crystal, symmetry, system, functional, remark, result
rhombohedral SnCdTe2, "R-3m, #166", under an applied pressure of 3 GPa, DFT-LDA, -, density of states within about 0.2 eV of the Fermi energy 0.291 states/eV per atom; mean carrier speed at the Fermi energy 7.153 10⁵ m/s
hexagonal ReSSe, "P63mc, #186", -, GGA-PBEsol, -, density of states within about 0.2 eV of the Fermi energy 0.746 states/eV per atom
triclinic CuC2N2S2, "P-1, #2", -, GGA-PBE, -, density of states within about 0.2 eV of the Fermi energy 0.238 states/eV per atom
hexagonal TaMoCo6, "P-6m2, #187", -, GGA-PBEsol, -, density of states within about 0.2 eV of the Fermi energy 0.981 states/eV per atom
monoclinic In3Ag5, "Pm, #6", -, GGA-PBE, -, density of states within about 0.2 eV of the Fermi energy 0.287 states/eV per atom
hexagonal NiY2SnS6, "P-6m2, #187", -, PW91, -, density of states within about 0.2 eV of the Fermi energy 0.318 states/eV per atom
monoclinic Ag2Ni3Sn2, "C2/m, #12", "-3.6% (001) biaxial strain, out-of-plane dimension fixed", PW91, -, density of states within about 0.2 eV of the Fermi energy 0.564 states/eV per atom
orthorhombic ordered PdGe0.5Si0.5, "Pmn21, #31", -0.75% (001) biaxial strain, GGA-PBE, -, density of states within about 0.2 eV of the Fermi energy 0.265 states/eV per atom; strain energy per atom 1.014 meV atom⁻¹; average in-plane stress (tensile positive) -1.330 GPa
PbPtS4, P-3m1, -, DFT-LDA, -, density of states within about 0.2 eV of the Fermi energy 0.208 states/eV per atom
tetragonal Rb2Sn2O5, "P4/mmm, #123", -2.4% uniaxial strain parallel to [100], GGA-PBEsol, -, density of states within about 0.2 eV of the Fermi energy 0.113 states/eV per atom; strain energy per atom 0.051 meV atom⁻¹; stress along the uniaxial loading direction (positive for tension) -0.266 GPa
orthorhombic AuIn2Sn2, "Aea2, #41", -, RPBE, doubtful, density of states within about 0.2 eV of the Fermi energy 0.424 states/eV per atom
orthorhombic FeCoNi2, "Pmm2, #25", -, optB86b-vdW, -, density of states within about 0.2 eV of the Fermi energy 1.039 states/eV per atom; mean carrier speed at the Fermi energy 2.609 10⁵ m/s; spin polarization near EF -67.30 %; largest single-site spin moment (m_max) 2.569 Bohr magnetons
ZrMoN2, P-6m2, +1% uniaxial strain along [1-100], DFT-LDA, -, density of states within about 0.2 eV of the Fermi energy 0.541 states/eV per atom; mean carrier speed at the Fermi energy 2.799 10⁵ m/s; strain energy per atom 1.244 meV atom⁻¹; stress along the uniaxial loading direction (positive for tension) 3.591 GPa
cubic Li2AuBi, "F-43m, #216", under an applied pressure of 5 GPa, rSCAN, -, density of states within about 0.2 eV of the Fermi energy 0.091 states/eV per atom
orthorhombic W2IrPt, "Pmm2, #25", -2.25% (100) biaxial strain, r²SCAN, -, density of states within about 0.2 eV of the Fermi energy 0.479 states/eV per atom; mean carrier speed at the Fermi energy 5.230 10⁵ m/s; strain energy per atom 34.42 meV atom⁻¹; average in-plane stress (tensile positive) -16.77 GPa
B32 LiAl, -, -, TPSS, -, density of states within about 0.2 eV of the Fermi energy 0.162 states/eV per atom; mean carrier speed at the Fermi energy 5.545 10⁵ m/s